Calculated properties

hexagonal VMo2N3 (P-6m2, No. 187) (biaxial ε_∥ = +0.8%, (11-20) plane) was studied in PBEsol, where its unit-cell edge length a equals 2.811 Å, its c-axis length equals 16.69 Å, its volumetric mass density equals 8.339 g cm⁻³, its mean nearest-neighbour distance equals 2.118 Å, its shortest bond length from Mo to its first coordination sphere equals 2.152 Å and its distance from Mo to its farthest first-shell neighbor equals 2.177 Å.

tetragonal Hg2ZnTe3 (I-4m2, No. 119) was studied in Stillinger-Weber (force field), where its incompressibility equals 46 GPa.

Within RPBE, tetragonal YScN2 (P4/mmm, No. 123) is found to have an arithmetic mean of the Voigt and Reuss shear moduli of 129.4 GPa, a VRH Young's modulus of 307.8 GPa, a c11 of 342.3 GPa, a c12 of 68.91 GPa, a c13 of 85.87 GPa and a c33 of 320.7 GPa.

rock-salt lanthanum monotelluride was studied in WC, where its c44 equals 8.39 GPa and its ν_VRH equals 0.330.